Simulation summary

Formula & Symmetry & Method & Result \\
\hline
ErAlO3 & P63/mmc & r²SCAN & atomic volume 11 Å³/atom \\
tetragonal SrHg$_{2}$Sn$_{2}$ & I4/mmm & r²SCAN & atomic volume 28 Å³/atom \\
monoclinic Ba$_{8}$Ti$_{3}$SiS$_{16}$ & Cm & r²SCAN with independent particles and HSE06's gap & high-frequency dielectric constant ε$_{∞}$ in the independent-particle approximation 4.91; Abbe coefficient 13.8; spread of the absorption onset energy E$_{onset}$ between polarisations 0.23 eV; abs. coeff. (589 nm) 0.00 per μm \\
rhombohedral thallium bismuth sulfide (TlBiS$_{2}$) & R-3m & r²SCAN, averaged at 300 K & average hole effective mass 0.29 m_0 \\